DFT results

LDA run on In3GaTe2Se2 (100) surface (C2), 8.1 Å thick (remark: doubtful: the cells may differ in a second way, such as a distortion that only some of them made, so their differences needn't come from the stated change) finished: ionization potential (IP) = 5.15 eV